First-principles data

Compound  Space group  Case  Theory  Remark  Result
orthorhombic PbCsBr3  -  -  optPBE-vdW  -  computed band gap 2.89 eV
ZrCu2As2  P-3m1  -  LDA  -  formation energy -0.52 eV per atom
SnPb2CaTe4  P4/mmm  -  r²SCAN  -  density 6.640 g/cm³; mean distance to the nearest neighbour 3.228 Å; lattice constant a 4.566 Å; lattice constant c 13.00 Å; mean distance from the Ca site to its 6 nearest neighbours 3.237 Å
NiPSe3  C2/m  +3.6% isotropic strain within the (001) plane  r2SCAN+SOC  not the ground state  net magnetic moment 0.40 μB per atom
ZrSnS2Se2  Imm2  -  MS0  -  mean electron effective mass 0.20 electron masses
AlGaYLa  F-43m  -  HSE12  -  lowest optical phonon at the zone centre (negative if imaginary) 139.2 cm⁻¹
RbBrF2  R-3m  -1.5% biaxial strain in the (0001) plane  vdW-DF-cx  -  lowest optical phonon at the zone centre (negative if imaginary) 81.98 cm⁻¹
Zr2Ti2GeSi  P4mm  -  GGA-PBEsol  -  resistivity at 300 K 40.3 μΩ cm
Ag4BC  P4/mmm  -  LDA  -  density of states within about 0.4 eV of the Fermi level 0.479 states/eV per atom
CoGe2  Pnnm  -  HSE  -  volume 14.8 Å³ per atom
Ga2ZnBaSi  I-4m2  -  BEEF-vdW  -  volume 22.4 Å³ per atom
SnCd4SiO8  P2/m  -  OFR2  -  volume 11.8 Å³ per atom